Computed values

α-cristobalite SiO₂(101) with a single-silanol density of 4.9 nm⁻², reaction O-Zr(MeCp)2(OMe)* + NH3 → O-Zr(MeCp)2(NH2)* + MeOH (co-reactant's ligand exchange; following O-H* + Zr(MeCp)2Me(OMe) → O-Zr(MeCp)2(OMe)* + CH4; the grafted Zr is bonded to one O of the surface), cell area 1.63 nm² by HSE06-D3(BJ)//r²SCAN+rVV10 with a ωB97M-V cluster correction (remark: not checked against measurements) -> energy change on reactant adsorption (adsorbed minus separated) -0.43 eV, reaction energy from separated reactants to separated products 0.78 eV, pre-desorption reaction energy E_rxn (vs. separated reactants) -0.05 eV, ΔE for desorption of the volatile product 0.82 eV